DFT results

Compound, Symmetry, Method, Remark, b lattice parameter [angstrom]
C5H11NO5, Cc, HSE06+D3, doubtful: two programs disagree under rVV10, 10.62